a-Si3N4 slab carrying 4.3 F and 4.3 NH per nm² of surface, etch step (*N)2(*NH)SiF + HF(g) + H2O(g) → (*N)(*NH)SiF2 + *NH + H2O(g) (HF breaking the Si-N back bond (to *N), with H2O as the proton's relay), attack on the 1.80 Å bond of the Si with pre-reaction bonds to F (1.59 Å) and N (1.69, 1.80, 1.84 Å), in a cell of 1.16 nm²
functional: transition-state theory on r²SCAN+rVV10
remark: this method missed its lab check on barriers; a lower path may exist; its edge-sharing tetrahedra may be unusually reactive; one patch of a glass that a learned potential made; one site of one small amorphous model; the surface is metastable, as it has a lower form
log10 of the rate constant of crossing the barrier in s⁻¹ (from the adsorbed state, 25 °C): -7.0
log10 of the rate constant of crossing the barrier in s⁻¹ (from the adsorbed state, 250 °C): 0.9
log10 of the rate constant of crossing the barrier in s⁻¹ (from the adsorbed state, 600 °C): 5.0

subsurface interstitial Cl under the Si-terminated Mo3Si(110) surface, 1.5 Cl atoms/nm², most stable site 2.15 to 4.3 Å deep
functional: rev-vdW-DF2
remark: this method missed its lab check on pure metals
absorption energy (Cl taken from gaseous HCl minus ½ H2, negative if exothermic): 7.13 eV
energy relative to Cl on the surface: 8.17 eV

amorphous indium gallium zinc oxide with an atomic ratio of In:Ga:Zn = 2:1:3, O atom (bonded to 2 In, 1 Ga and 2 Zn at 1.89 to 2.50 Å), defect-free, melt-quenched sample 5
functional: LAK on r²SCAN geometries
remark: such values missed their lab check; a learned potential made the glass
quadrupole coupling C_Q of ¹⁷O: 0.88 MHz

gas-phase reaction AlMeCl2(thf) → AlMeCl2 + THF, thf: tetrahydrofuran
functional: a collision-limit estimate on r²SCAN-D4//PBE0-D3(BJ)
remark: not checked against measurements
log10 of an upper bound on the high-pressure rate constant in s⁻¹ (200 °C): 4.7
log10 of an upper bound on the high-pressure rate constant in s⁻¹ (300 °C): 7.2
log10 of an upper bound on the high-pressure rate constant in s⁻¹ (400 °C): 9.0

zincblende cadmium telluride, arsenic incorporated on the tellurium sublattice (As_Te), spin-polarized, total moment 1 μB at charge state 0 and 0 μB at charge state -1
functional: HSE06
remark: one charge is never the lowest (negative U)
mass-weighted displacement ΔQ between the charge states (0/-1): 3.34 amu^½ Å
largest displacement of an atom between the charge states (0/-1): 0.12 Å

interfacial Sb in the Cu(111)/N-TiN(111) coincidence interface (N-terminated TiN), most compressed Cu site, solute density 1/0.66 nm⁻², coincidence cell 4:3, twist 30°, ε(TiN) = -2.4%, -2.4%
functional: r²SCAN
remark: not checked against measurements; an idealized interface, with no sites tried inside the TiN
segregation energy from a substitutional site in bulk Cu (negative if bound): 0.56 eV

S_P-doped InAlP2 (P-4m2) at 3.12% site fraction, 6.8×10²⁰ S/cm³, periodically doped ordered alloy, neutral impurities, r2SCAN cell parameters from before doping, excluding SOC
functional: r²SCAN
remark: the same calculation in HSE06 missed its lab check
optical effective mass (undoped host with as many electrons in rigid bands): 0.429 m_e
unscreened plasma energy (undoped host with as many electrons in rigid bands): 1.48 eV

α-cristobalite SiO2(101) with 4.9 single silanols per nm², band of the Si-O stretch of OH bonded to Si (mixed with the bend of OH bonded to Si; motion of the slab's own bonds; one mode per cell) at the reacting site before the step Hf-O-H* + Zr(NMe2)4 → Hf-O-Zr(NMe2)3* + HNMe2 (earlier: HfCl4 binds at O-H and loses Cl as HCl, then H2O replaces the grafted group's Cl with OH, releasing HCl (three times)), 1.6 nm² cell
functional: PBEsol
remark: such values missed their lab check in r2SCAN+rVV10
harmonic wavenumber: 940 cm-1